Simulation summary

According to r2SCAN+D3(BJ), Ga-site Sn (site 1 of 8) in Ga<sub>8</sub>TeSe<sub>4</sub>S<sub>3</sub> [P3m1] (1-in-24 replacement) (remark: doubtful) has a total spin magnetic moment of the cell of 0.250 μB and a maximum spin magnetic moment on a single atom of 0.052 μB.
According to MS-B86bl, Mg-site Cu in barium magnesium tetrafluoride [Cmcm] (1-in-4 replacement) has a total spin magnetic moment of the cell of 1 μB and a maximum spin magnetic moment on a single atom of 0.778 μB.
According to PBEsol, Ru substituting for Nb in BaNb2O6 [Pbam] (1 in 8) has a total spin magnetic moment of the cell of 3 μB and a maximum spin magnetic moment on a single atom of 1.520 μB.
At the r²SCAN level, Al-site Hf in chalcopyrite copper aluminium disulphide (1-in-10 replacement) shows a total spin magnetic moment of the cell of 1 μB and a maximum spin magnetic moment on a single atom of 0.454 μB.
At the r²SCAN level, P-site Si in LaCrP<sub>2</sub>O<sub>8</sub> [P-3] (1-in-6 replacement) shows a total spin magnetic moment of the cell of 8 μB and a maximum spin magnetic moment on a single atom of 2.287 μB.
According to PBEsol, a neutral vacant Br site in YTlGeBr<sub>6</sub> [P312] (periodic cell with 27 atoms) has a total spin magnetic moment of the cell of 1 μB and a maximum spin magnetic moment on a single atom of 0.331 μB.
At the r2SCAN+D4 level, Ga-site Cd (site 3 of 3) in ordered In<sub>0.25</sub>Ga<sub>0.75</sub>Se [P6<sub>3</sub>mc] (1-in-18 replacement) (remark: doubtful) shows a total spin magnetic moment of the cell of 0.125 μB and a maximum spin magnetic moment on a single atom of 0.019 μB.
At the r²SCAN level, Hf-site Nb in barium hafnium sulfide [Cmmm] (1-in-6 replacement) shows a total spin magnetic moment of the cell of 1 μB and a maximum spin magnetic moment on a single atom of 0.549 μB.